Computed values

Compound & Space group & Theory & Absolute ratio of negative- to positive-Grüneisen mode contributions to thermal expansion at 300 K (HSE06) [%] & Linear thermal expansion coefficient along the a axis at 300 K (HSE06) [10⁻⁶/K] & Coefficient of linear thermal expansion α$_{b}$ along b at 300 K calculated with the HSE06 hybrid functional [10⁻⁶/K] & c-axis CTE (HSE06, 300 K) [10⁻⁶/K] & Minimum principal thermal expansivity at 300 K calculated with HSE06 [10⁻⁶/K] & max. CLTE in any direction (300 K, HSE06) [10⁻⁶/K] \\
\hline
magnesium tetraboride (MgB$_{4}$) & Pnma & first-order quasi-harmonic phonons in HSE06 (with r2SCAN's k-mesh correction) & 0.00 & -5.9 & 4.9 & 18.3 & -5.9 & 18.3 \\